Simulation summary

[HSE] germanium (Ge), C–P complex (C_Ge–P_Ge), at the measured lattice, charge -1, C3v symmetry, local vibrational mode: the highest of 2, 2-fold degenerate: harmonic wavenumber (64-site cell, one k-point) = 721 cm-1
[r²SCAN] a-InGaZnO (In:Ga:Zn = 3:1:1), In atom (bonded to 5 O; 2.97 Å from the defect) at interstitial H (charge -1; as H on metal; nearest metals Zn at 1.6 Å, In at 1.9 Å, In at 3.0 Å, In at 3.4 Å and In at 3.5 Å) (remark: such values missed their lab check, which had only other elements; a learned potential made the glass; usually not the lowest form at this charge): quadrupole coupling C_Q of ¹¹⁵In = -198 MHz, field-gradient asymmetry η = 0.33
[r²SCAN ΔSCF on r²SCAN+rVV10 geometries] clean anatase-TiO2(101) slab, Cl atom (bonded to Mo, and to Ti of the surface; Cl-Mo 2.43 Å, Cl-surface Ti 2.65 Å) of intact adsorbed MoOCl4, surface concentration Γ = 0.86 nm⁻² (remark: its lab check passed, but had no case like this; partly dissociated, with a bond stretched by over 18%; at best metastable, as a reacted form is lower): core-level Cl 2p3/2 binding energy (from the vacuum level of the adsorbate-free surface, calibrated to one measured line) = 204.10 eV
[rev-vdW-DF2] SiCl4 on silicon-terminated tetragonal MoSi2(112) with a pre-existing PF3 coverage of 4.0 per nm², lateral cell area: 1.24 nm² (remark: the surface itself rearranges; the layer rearranges into a lower form than its reference; an adsorbed state may be short-lived; the layer has a lower arrangement that the search missed; the search may have missed a lower arrangement of the layer): longest Cl-Si bond length within the adsorbate = 2.04 Å
[ωB97M-V/SMD//B3LYP-D4] reaction intermediate of Si–C bond cleavage by OH⁻ ions in water for Si(OH)3-CH3, a molecular cluster representing low-k SiCOH, no further explicit waters, etchant at 1 mol/L, associative path; at this point: adduct: Si-C Wiberg bond order (bond to the leaving group) = 0.72, intrinsic atomic orbital charge on the central Si = 1.78 e, intrinsic atomic orbital charge on the leaving C = -0.94 e
[DD-PBE0 on HSE06 geometries] zinc(II) oxide (ZnO), Pb at the Zn position (Pb_Zn), charge +1, spin 1/2, about C3v symmetry, nucleus: Zn with 4 O at 1.97 to 1.98 Å, 5.24 Å from the atom with the most spin: quadrupole coupling eQVzz/h of ⁶⁷Zn = 1.90 MHz, net spin on the atom (in its Voronoi cell) = 0.001 electrons
[LC-ωPBE-D3(BJ)/SMD//B3LYP-D4 with no outer waters] formation of [RuO2(C4H4O6)(H2O)] from [RuO(OH)4] and C4H6O6 in aqueous solution with release of 2 H2O, ligand, in any protonation state: L-tartrate (remark: not checked against measurements, and ωB97M-V/SMD's mean absolute error on binding constants is 9.3 log units): log10 of the equilibrium constant at 25 °C = 3.4
[r²SCAN+rVV10] Br-covered Nb(110) at a coverage of 13.0 Br atoms/nm², starting from the clean surface, reaction HBr(g) → Br(surface) + 1/2 H2(g), A = 0.92 nm² per surface cell (remark: this method missed its lab check; a rebuilt layer, which a real surface needn't reach): mean reaction energy (from zero up to this coverage) = -1.93 eV
[r²SCAN + Landauer transport] P substituting for Al at the Σ5 (310)[001] symmetric tilt grain boundary in θ-CuAl2, 1.1 solute atoms per nm² (remark: this method missed its lab check on pure metals' clean boundaries; may include another fault beside the boundary; may not be converged): specific resistance added to the clean boundary's = 0.148 fΩ m², specific resistance = 0.651 fΩ m², mean electron reflection probability = 37.6 %, Landauer conductance per area = 0.5779 ×10¹⁵ S/m²
[G0W0@ωB97X-D3(BJ)//ωB97X-D3(BJ)] gaseous BMe2(OPh), name: dimethyl(phenoxy)borane (remark: not checked against measurements): binding energy of occupied level 18 (counted from the highest, with levels of like energy grouped) = 22.1 eV, binding energy of occupied level 19 (counted from the highest, with levels of like energy grouped) = 22.8 eV, binding energy of occupied level 20 (counted from the highest, with levels of like energy grouped) = 23.6 eV, binding energy of occupied level 21 (counted from the highest, with levels of like energy grouped) = 26.4 eV, binding energy of occupied level 22 (counted from the highest, with levels of like energy grouped) = 32.0 eV
[HISS] Al vacancy near the SiO2/polar-Al0.25Ga0.75N interfaces, 0.6 Å into the Al0.25Ga0.75N from interface 1, the metal face, (0001), of Al0.25Ga0.75N against SiO2, at a site bonded to 3 N + 1 O (remark: one site in one model; the defect moves or rebonds away from this site; includes a wider rearrangement of the stack; not converged with the cell's size; the same calculation in HSE06 missed its lab check): effective correlation energy U (charge +3) = 1.08 eV
[GGA-PBEsol] Zn_2/W2N(001), tetragonal β-Mo2N prototype, unterminated, most stable 3D or vertical isomer (remark: the surface is metastable, as it has a lower form): shortest Zn-Zn distance within the cluster = 2.49 Å, shortest distance to a surface W atom = 2.66 Å, net Bader charge on the cluster = -0.10 e, net Hirshfeld spin moment on the cluster = 0.0 μB, adhesion energy against the free cluster frozen in this shape (positive if bound) = 2.47 eV
[one-shot HSE06 on r²SCAN+rVV10 orbitals and geometries] Pca2_1 Hf0.5Zr0.5O2 (111) slab in vacuum (6 cation layers), polar axis c, Hf and Zr in alternate planes, with 1 × (OH⁻ added on the positive face and H⁺ added on the negative face), doped with 2 Gd for Hf and 1 O vacancy per 45 Å² cell, dopants in the outermost cation layer at the polarization's negative face (remark: the same calculation in r2SCAN+rVV10 missed its lab check; includes a lasting rearrangement of the host; the doped film is only metastable with the dopants in the middle): segregation energy from the film's middle (negative if favorable) = -0.732 eV per Gd
[HSE] β-silicon nitride, Mg–O complex (Mg_Si–O_i), charge -1, spin 1/2, about Cs symmetry, nucleus: N with 1 O at 1.34 Å, 2 Si at 1.79 Å and 1 Mg at 2.22 Å, 1.34 Å from the atom with the most spin: principal ¹⁴N hyperfine value (smallest in size) = -0.01 MHz, principal ¹⁴N hyperfine value (middle in size) = -0.13 MHz, principal ¹⁴N hyperfine value (largest in size) = 44.4 MHz, core-polarization part of the isotropic ¹⁴N hyperfine coupling = -13.8 MHz
[HISS] substitutional nitrogen (N_O) with additional hydrogen near the a-HfO2/a-In3GaZn2O8 heterointerface, 0.5 Å into the a-In3GaZn2O8 from interface 1 (remark: one site in one model; not checked against measurements): binding energy (positive if bound) relative to a free H atom (charge 0 before and after) = 4.63 eV
[r²SCAN on r²SCAN+rVV10 geometries] sp²-hybridized amorphous BN, reaction B-N + H2S → B-SH + H-N of one molecule with one B-N bond, attack at the B of one BN3 unit, 1.51 Å bond taken as typical, leaving N shared by 3 B at 102° and 125° to this bond (remark: the same calculation in r2SCAN+rVV10 missed its lab check on reaction energies; the glass is a bond-switching model; other bonds change too): reaction energy (from the free gas and the empty glass, negative if favourable) = 1.35 eV
[r²SCAN+rVV10] clean (111) surface of iridium, band of the bend of CH bonded to two C, Ir and Ru (the 2nd highest in wavenumber of 3 such; one mode per cell) at the reacting site after the step Ru(EtCp)2 → C14H17Ru* + H* (Ru(EtCp)2 dissociates at a C-H bond of an ethyl's CH3), A_cell = 1.0 nm² (remark: such values missed their lab check in r2SCAN+rVV10; the product may have lower forms): harmonic wavenumber = 965 cm-1
[LAK on r²SCAN geometries] non-crystalline In-Ga oxide of metal composition In:Ga = 1:1, In atom (bonded to 6 O; 2.64 Å from the defect) at an O vacancy holding two H (charge +2; as one H on metal and a hydroxyl; the missing O was bonded to 2 In and 1 Ga; nearest metals Ga at 1.8 Å, In at 2.3 Å, In at 2.9 Å, In at 3.7 Å and Ga at 3.7 Å) (remark: such values missed their lab check, which had only other elements; a learned potential made the glass): quadrupole coupling C_Q of ¹¹⁵In = -209 MHz
[HSE] Ge3≡Ge• center with its central Ge replaced by N near the interface between GeO2 and Ge(001), distance from interface 2 into the Ge: 1.4 Å (remark: one site in one model; a metastable level; this method missed its lab check): transition level above valence band of Ge (0/-1) = 0.46 eV, transition level above valence band of Ge (-1/-2) = 0.31 eV
[RPBE] oxygen atom occupying an interstitial hole at the Σ3 (111)[1-10] symmetric tilt CSL boundary in CsCl-structure NiAl, 1 solute atom per 0.57 nm² (remark: not checked against measurements; the fracture surfaces are metastable): Rice-Wang change in the work of separation per solute atom (negative if embrittling) (solute left where the cleavage finds it) = -1.18 eV
[binary-encounter-Bethe (BEB) theory on G0W0 levels//ωB97X-D3(BJ)] gaseous HiPr-amd, name: N,N'-diisopropylacetamidine (remark: not checked against measurements): total electron-impact ionization cross section at 10 eV = 0.436 Å², total electron-impact ionization cross section at 12 eV = 1.13 Å², total electron-impact ionization cross section at 15 eV = 3.73 Å², total electron-impact ionization cross section at 20 eV = 9.91 Å², total electron-impact ionization cross section at 30 eV = 19.0 Å², total electron-impact ionization cross section at 50 eV = 26.4 Å²
[r²SCAN] a-InGaZnO (In:Ga:Zn = 1:3:6), Zn atom (bonded to 4 O; 3.53 Å from the defect) at an O vacancy holding two H (charge +2; as one H on metal and a hydroxyl; the missing O was bonded to 1 Ga and 3 Zn; nearest metals Ga at 1.6 Å, Zn at 2.1 Å, Zn at 2.1 Å, Zn at 2.6 Å and In at 3.4 Å) (remark: such values missed their lab check; a learned potential made the glass; the sign means little, as η is near 1): quadrupole coupling C_Q of ⁶⁷Zn = 12.0 MHz, field-gradient asymmetry η = 0.95
[optB88-vdW on rev-vdW-DF2 geometries] (110) face of bare tantalum, ordered monolayer of the thiol C18H38S (R-SH → RS* + ½ H2, R = octadecyl), grafting density 5.21 molecules/nm², 2 per simulation cell (remark: this kind of calculation missed its lab check; such changes were mostly too negative; noisy by about 0.05 eV): change in work function on coating = -2.55 eV
[r²SCAN+rVV10] H-covered (000-1) surface of InN, reaction GaCl3(g) + H* → GaCl2* + HCl(g) (exchange with a surface group; the molecule's Cl atom bonds to the surface group's H atom, and the rest of the molecule stays on the surface) at a surface N atom, three-quarters of the surface atoms H-terminated, A = 1.30 nm² per cell (remark: the saddle may be that of another motion): zero-point correction to the activation barrier (from the adsorbed state) = -0.15 eV, zero-point correction to the transition-state energy (relative to the separated reactants) = -0.11 eV
[r²SCAN on r²SCAN+rVV10 geometries] pristine hexagonal La2O3(0001), F atom (bonded to 3 La of the surface; F-surface La 2.38 to 2.55 Å) of reacted NF3 (split into NO (with O from the slab, on La and O) and 3 × F (on La)), surface concentration Γ = 0.83 nm⁻² (remark: other products may be lower): Bader charge of F (ground state) = -0.82 e
[harmonic transition-state theory on optB88-vdW//rev-vdW-DF2] reaction Al(dmap)I* → Al(dmap)* + I* on Al/Cu-terminated η2-CuAl(001) (axes b < c < a), dmap: 1-dimethylamino-2-propoxide (remark: the same calculation in rev-vdW-DF2 missed its lab check on barriers; the saddle has no imaginary mode on a rigid slab; a lower minimum than the products' lies just after the saddle): log10 of the backward rate constant in s⁻¹ (300 °C, per site at unit coverages) = 10.1
[r²SCAN+rVV10] amorphous CaMgSi2O6 network, one H2O molecule, lowest-energy solute site in one amorphous cell, centred 2.38 Å from the nearest atom of the solute-free host, minimum solute–host separation r(H–O) = 1.68 Å (remark: not checked against measurements; a learned potential made the glass; bonds of the glass change; for the intact gas, which may also react with the glass): solution energy (from the free gas, negative if bound) = -1.33 eV, zero-point correction to the solution energy = 0.11 eV
[GGA-PBEsol] ruthenium monosilicide (RuSi) (space group Pm-3m, No. 221), sheared along [1-10] on (110), cell otherwise free to relax (remark: not checked against measurements; in r2SCAN an instability sets in before the peak): engineering shear strain at the peak stress = 14 %
[optB86b-vdW on r²SCAN geometries] Ta2C (space group P-3m1), Mg on Ta's site, rich limits set by the pure elements or spontaneous vacancies, ignoring other compounds (remark: not checked against measurements): solution energy (Ta-rich, Mg from bulk Mg) = 2.36 eV, solution energy (C-rich, Mg from bulk Mg) = 1.36 eV
[transition-state theory on RPBE with PBEsol's prefactor] W monomer on Ti(0001) (remark: the same calculation in r2SCAN+rVV10 missed its lab check on barriers; functionals disagree on its spin; only a scale, as the barrier is under 3 kT): rate per path of hopping in the easiest direction (400 °C) = 1.1e+11 s⁻¹
[r²SCAN+rVV10] silicon and cerium co-doped ZrO2, antipolar orthorhombic phase (Pbca), at 3.12% and 3.12% of cation sites, respectively, fully relaxed, single Zr30SiCeO64 SQS: mean Bader charge of Si = 3.27 e, mean Bader charge of Zr = 2.69 e, mean Bader charge of Ce = 2.41 e, mean Bader charge of O = -1.35 e
[r²SCAN+rVV10] HfO2:Ca,Ta (3.12 and 6.25 cat%, respectively) in the monoclinic P21/c phase, fully relaxed, single Hf29Ta2CaO64 SQS (remark: not checked against measurements): shortest edge of the pseudocubic cell = 5.089 Å, middle edge of the pseudocubic cell = 5.185 Å, longest edge of the pseudocubic cell = 5.257 Å